formula	space group	method	volume [Å³/atom]
Ni$_5$PdPtCo	P4/mmm, no. 123	TM	11.7